Computed values

hexagonal Hf2ZrAl6 in P6/mmm / WC / calculated electronic band gap: 0.00 eV
Ba2CrNbS4O2 in I4/mmm / DFT (PBEsol) (remark: not the ground state) / formation energy from the elements: -1.81 eV per atom
NbMo2W in P4/mmm / TM / V/N: 16.1 Å^3/atom
YOsGe3 in I4mm / PET-OMat-S (machine-learned potential) / modulus of rigidity (Hill average): 33.19 GPa / E_VRH: 89.95 GPa / C11: 140.7 GPa / C12: 84.01 GPa / C13: 80.33 GPa / C33: 160.4 GPa